otherwise H-covered Si(001)-2×1, band of the antisymmetric Si-H stretch of SiH3 bonded to Si (mixed with the antisymmetric Si-H stretch of SiH3 bonded to C; one mode per cell) at the reacting site after the step Si2H6(g) → SiH3* + SiH3* (at the two atoms of one dimer (bare Si and bare C)), 2.4 nm² cell | PBEsol (remark: the product may have lower forms) | harmonic frequency: 2139 cm-1
β-Si3N4(0001) with 6.0 NH2 and 6.0 NH per nm², etch step (*N)2(*NH)Si(NH2) + HF(g) → (*N)(*NH)SiF(NH2) + *NH (HF breaking the Si-N back bond (to *N)), 1.50 nm² cell | HSE06-D3(BJ)//r2SCAN+rVV10 (remark: r2SCAN+rVV10 missed its lab check on barriers; a higher saddle may lie on the way) | reverse barrier: 1.18 eV